Simulation summary

formula; symmetry; case; functional; remark; result
wurtzite GaN; P63mc; As on N's site next to Zn on Ga's site, in its lowest form at each charge; HSE06 hybrid DFT; "the spin is unsure; it may have changed its form; not checked against measurements"; Fermi level above EV at which the stable charge state changes between +1 and 0, with +2% biaxial strain in the (001) plane 0.370 eV
Al7BN8; Cm; Pt on B's site, an ordered alloy; HSE06 hybrid DFT; -; "distance between Pt and its nearest neighbor N in the +2 charge state 1.97 angstrom; off-centre displacement of the Pt atom at charge +2 0.32 angstrom; distance between Pt and its nearest neighbor N in the +1 charge state 2.04 angstrom; off-centre displacement of the Pt atom at charge +1 0.28 angstrom; distance between Pt and its nearest neighbor N in the 0 charge state 2.08 angstrom; off-centre displacement of the Pt atom at charge 0 0.36 angstrom"
gaseous InMe2(OH); -; name: hydroxodimethylindium; binary-encounter-Bethe (BEB) theory on Hartree-Fock orbitals with an ωB97M-V threshold; this method missed its lab check; maximum total ionisation cross section by electron impact 11.6 Å²
the reaction chd* → cyclo[CH2CHCHCHCHCH]* + H* on Ru(0001) precovered with 1.3 dmpd per nm²; -; 1.59 nm² cell, chd: 1,3-cyclohexadiene, dmpd: 2,4-dimethylpentadienyl; RPBE//rev-vdW-DF2; the clean surface's cell may differ in width; ΔETS relative to the clean surface (gas-phase reference for both) 0.62 eV
rutile TiO2; P42/mnm; Al on Ti's site next to Mg on Ti's site, charge 0, spin 1/2, about C1 symmetry, nucleus: Mg with 6 O at 1.99 to 2.29 Å, part of the defect, 2.98 Å from the atom with the most spin; DD-PBE0 on HSE06 geometries; a lower, rearranged state exists; "CQ(²⁵Mg) 8.51 MHz; spin density integrated over the atom's Voronoi cell 0.006 electrons"
Si4O5N2/Si(001); -; "Si atom (bonded to 1 O at 1.62 Å, 1 F at 1.66 Å and 2 Si at 2.31 to 2.35 Å; bonded to the added F; 1.1 Å into the Si from the interface) at a regular Si-Si bond with added F (charge +1; 0.9 Å into the Si from the interface) in a stack"; r²SCAN ΔSCF on HSE06 geometries; "atoms' shifts narrowly missed their lab check; one small model of the interface; the frozen core made Si's shifts 12% too large in test molecules"; defect-induced shift in the Si 2p binding energy of the same atom 1.50 eV
a-InGaZnO4 at a low density of 5.53 g/cm³; -; "In atom (neighbours O at 2.06, 2.19, 2.24 and 2.32 Å; H at 1.73 Å; nearest metal Zn at 2.94 Å; 1.73 Å from the defect) at an O vacancy with one H 4.3 Å away (charge +1; as H on metal; the missing O was bonded to 3 Ga and 1 Zn; the metals nearest to the vacant site are Ga at 2.1 Å, Zn at 2.2 Å, Ga at 2.4 Å, Ga at 2.5 Å and Ga at 3.1 Å)"; r2SCAN meta-GGA; "not checked against measurements; a learned potential made the glass; the structure isn't a minimum in HSE06; without the cell's charged background, about 0.2 eV higher per unit of positive charge; with the core hole its sign may differ"; "In 1s XPS binding energy shift (initial-state approximation) referenced to the mean of all In sites in the defect-free film 0.39 eV; In 1s binding energy shift without final-state effects, relative to the same atom in the absence of the defect 0.48 eV"
Cu(111) (clean surface); -; N atom (bonded to 2 C and Ge, and to Cu of the surface) of intact adsorbed Ge(NMe2)4, adsorption density 1.14 nm⁻²; r²SCAN+rVV10; -; "N–C bond length 1.48 angstrom; N–Ge bond length 1.90 angstrom; bond length between adsorbate N and surface Cu 2.29 angstrom; height above the topmost non-hydrogen atom of the adsorbate-free surface 2.5 angstrom"
Al migration along the Σ5 (210)[001] symmetric tilt grain boundary in fcc Ir; -; -; DFT (PBEsol); the same calculation in r2SCAN missed its lab check; "energy barrier for migration along [001] of the pair formed by Al on an Ir site and an Ir vacancy 1.49 eV; energy barrier for migration along [1-20] of the pair formed by Al on an Ir site and an Ir vacancy 2.08 eV; Al interstitial/interstitialcy migration energy, [001] direction 1.62 eV; Al interstitial/interstitialcy migration energy, [1-20] direction 2.38 eV"
isolated Na adatom on Au(111); -; -; transition-state theory on r²SCAN+rVV10; "this method missed its lab check on barriers; only a scale, as the barrier is under 3 kT"; "hopping rate per path in the easiest direction at 25 °C 5.9e+11 s⁻¹; hopping rate per path in the easiest direction at 100 °C 7.1e+11 s⁻¹; hopping rate per path in the easiest direction at 250 °C 8.7e+11 s⁻¹; hopping rate per path in the easiest direction at 400 °C 9.7e+11 s⁻¹"
Ni2Al3; P-3m1; dissolved Ga, rich limits set by the pure elements or spontaneous vacancies, ignoring other compounds; optB86b-vdW on r²SCAN geometries; "the same calculation in r2SCAN missed its lab check; this route is in doubt"; "equilibrium activation energy Q for diffusion via Ni vacancies in the Ni-rich limit, measured from its lowest-energy site 6.75 eV; equilibrium activation energy for diffusion by the Al vacancy mechanism, relative to its most stable site (Ni-rich limit) 2.50 eV; equilibrium activation energy for diffusion by the Ni vacancy mechanism, relative to its most stable site (Al-rich limit) 2.87 eV; equilibrium activation energy Q for diffusion via Al vacancies in the Al-rich limit, measured from its lowest-energy site 3.77 eV"
Mg3CdTe4; P-43m; Bi on Te's site, an ordered alloy, in the growth that favours it most, with chemical potentials relative to the elements of 0 eV for Bi and -1.03 eV for Te; r²SCAN+rVV10 with HSE06 band edges; "an unsure finite-size correction; not checked against measurements"; E_form at the VBM (q = +5) 1.35 eV